DFT results

With HISS, we obtain for an As dopant on a Hf site in baddeleyite-type hafnium(IV) oxide (spin-polarized, total moment 0 μB at charge state +1 and 1 μB at charge state 0) (remark: one charge is never the lowest (negative U); the host also self-traps holes; such values missed their lab check) a vertical photoluminescence energy for hole capture at charge 0 of 1.06 eV and a vertical optical transition energy for hole ionization at q = +1 of 5.95 eV.